DFT results

The reaction O-H* + Ru(EtCp)2 → O-Ru(EtCp)* + EtCpH (Ru(EtCp)2 = bis(ethylcyclopentadienyl)ruthenium) at a full inhibitor layer of (3-aminopropyl)triethoxysilane (bound by APTES + H* → SiC7H18NO2* + C2H6O; 1.4 per nm²), less one molecule per cell, on amorphous SiO2 with 4.1 OH per nm² (1.45 nm² cell, gas at 10 Pa) was studied in transition-state theory on ωB97M-V//r2SCAN+rVV10 (remark: not checked against measurements; one patch of a glass that a learned potential made; the slab has a lower form; with estimated vibrations), where its Arrhenius activation energy of the reaction from the adsorbed state (250 °C) equals 2.75 eV, its log10 of the rate constant of the reaction from the adsorbed state in s⁻¹ (250 °C) equals -15.4, its log10 of the reverse rate constant in s⁻¹ (250 °C) equals 3.5, its Arrhenius activation energy of desorption of the gaseous product (250 °C) equals 1.40 eV, its log10 of the rate constant of desorption of the gaseous product in s⁻¹ (250 °C) equals 4.3 and its log10 of the forward rate per site in s⁻¹, ignoring the reverse reaction (250 °C) equals -18.1.
An O atom (bonded to 1 In, 1 Ga and 1 Zn; 3.34 Å from the defect) at an O vacancy (charge +2; the missing O was bonded to 1 In, 1 Ga and 2 Zn; nearest metals In at 2.2 Å, Ga at 2.4 Å, Zn at 2.4 Å, Zn at 2.5 Å and In at 3.6 Å) in InGaZnO4 quenched into the amorphous state at 270 K ps⁻¹ was studied in HSE06 on r2SCAN geometries (remark: such values missed their lab check; a learned potential made the glass), where its quadrupole coupling C_Q of ¹⁷O equals 5.63 MHz.
The band of the antisymmetric Si-Cl stretch of Cl bonded to Si (one mode per cell) at the reacting site after the step SiH2Cl2(g) → SiHCl2* + H* (at the two atoms of one dimer (bare Ge and bare Ge)) on bare silicon (001) surface with a 2×1 reconstruction (2.4 nm² surface cell) was studied in rev-vdW-DF2 (remark: the product may have lower forms), where its harmonic wavenumber equals 543 cm-1.
Within detailed balance with unit sticking on r2SCAN+rVV10//rev-vdW-DF2, SiF4 on the (0001) surface of ruthenium (remark: the same calculation in rev-vdW-DF2 missed its lab check on binding energies) is found to have a log10 of the desorption rate constant in s⁻¹ (200 °C) of 11.7, a log10 of the desorption rate constant in s⁻¹ (300 °C) of 12.2 and a log10 of the desorption rate constant in s⁻¹ (400 °C) of 12.4.